| formula | case | functional | remark | result |
|---|---|---|---|---|
| freestanding (111)-oriented monoclinic ZrO$_2$ (P21/c) thin film with a thickness of 5 cation layers | with 5 H2O taken up on each face per 49 Å² cell | r2SCAN+rVV10 | not checked against measurements | average nearest-neighbour bond length in cation plane 1 counted inwards from the surface (mean of upper and lower faces) 2.147 angstrom; average nearest-neighbour bond length in cation plane 2 counted inwards from the surface (mean of upper and lower faces) 2.140 angstrom; average nearest-neighbour bond length in cation plane 3 counted inwards from the surface (mean of upper and lower faces) 2.141 angstrom |
| freestanding HfO$_2$ membrane with (010) faces and 12 cation layers, derived from the polar oIII polymorph (Pca2_1) | polar axis c, bare | r2SCAN+rVV10 | not checked against measurements | average nearest-neighbour bond length in cation plane 1 counted inwards from the surface (mean of upper and lower faces) 2.075 angstrom; average nearest-neighbour bond length in cation plane 2 counted inwards from the surface (mean of upper and lower faces) 2.127 angstrom; average nearest-neighbour bond length in cation plane 3 counted inwards from the surface (mean of upper and lower faces) 2.135 angstrom; average nearest-neighbour bond length in cation plane 4 counted inwards from the surface (mean of upper and lower faces) 2.131 angstrom; average nearest-neighbour bond length in cation plane 5 counted inwards from the surface (mean of upper and lower faces) 2.131 angstrom; average nearest-neighbour bond length in cation plane 6 counted inwards from the surface (mean of upper and lower faces) 2.131 angstrom |
| freestanding Hf$_{0.5}$Zr$_{0.5}$O$_2$ membrane with (011) faces and 6 cation layers, derived from the polar oIII polymorph (Pca2_1) | polar axis c, Hf and Zr in alternate planes, with 1 × (F⁻ added on the positive face and O replaced by F on the negative face) per 37 Å² cell | r2SCAN+rVV10 | not checked against measurements | mean bond length in cation plane 1 from the P+ surface 2.076 angstrom; mean bond length in cation plane 2 from the P+ surface 2.133 angstrom; mean bond length in cation plane 3 from the P+ surface 2.141 angstrom; mean bond length in cation plane 4 from the P+ surface 2.138 angstrom; mean bond length in cation plane 5 from the P+ surface 2.143 angstrom; mean bond length in cation plane 6 from the P+ surface 2.080 angstrom |